Calculated properties

PaRuB₄ in Cmmm, #65 | DFT-r2SCAN | states at the Fermi level: 0.40 per eV per atom